Simulation summary

With revTPSS, we obtain for rhombohedral ordered In<sub>0.5</sub>Al<sub>0.5</sub>N (R3m, No. 160) an electron effective mass m* of 0.09 m₀.